Calculated properties

Within HSE06 hybrid DFT, a (001)-oriented Au₂Cu surface (#139) (5.7 Å thin film) (remark: doubtful: the k-mesh, or the interpolation on it, may be too coarse) is found to have a workfunction of 4.77 eV.

Within DFT (PBEsol), a (110)-oriented GaGe₂Bi surface (#122) (10.6 Å thin film) is found to have a workfunction of 4.27 eV.